Calculated properties

With r2SCAN+U, we obtain for Ba7CoV6O21Cl4 in Cmcm a formation energy of -2.83 eV per atom.
Calculations on Sc4Nb4F27 in P-1 with r2SCAN meta-GGA yield a formation energy of -3.67 eV per atom.